First-principles data

PBEsol gives Co (P6$_3$/mmc, hexagonal) (fully relaxed (11$\bar{2}$2)[$\bar{1}$$\bar{1}$23] shear deformation) (remark: not checked against measurements; the functionals may not fail in the same way) an engineering shear strain γ at the ideal shear strength of 14 %.
r2SCAN gives NiAl$_3$ (Pnma, orthorhombic) (cementite-type structure, axes c < a < b, in shear on (010) along [001], other stresses relaxed) (remark: not checked against measurements) an engineering shear strain γ at the ideal shear strength of 15.8 %.
r2SCAN gives NbSi$_2$ (P6$_2$22, hexagonal) (C40 crystal, shear plane (0001), shear direction [$\bar{1}$2$\bar{1}$0], cell otherwise free to relax) (remark: not checked against measurements) an engineering shear strain γ at the ideal shear strength of 21 %.
PBEsol predicts that NiGe (Pnma, orthorhombic) (MnP prototype, b < a < c setting, pure shear stress on (010) along [001], other strains free to relax) (remark: not checked against measurements) has an engineering shear strain γ at the ideal shear strength of 10.5 %.